{"compound": "InNiTh", "space_group": "P-62m", "method": "r2SCAN", "ħω_ph at 50% of cumulative ρ(77 K) [meV]": 8.8}